1. SnSiO4 in Cmmm, (010) surface, 6.5 Å film: DFT (PBE) electron affinity 5.93 eV